With r2SCAN meta-GGA, we obtain for Li8IrO6 in R-3 an EFG Vzz (O) of 8.90 ×10²¹ V/m², an EFG asymmetry parameter η at the O site of 0.27, an unsigned quadrupole coupling constant (QCC) of O of 5.51 MHz and a highest O NQR frequency of 1.63 MHz.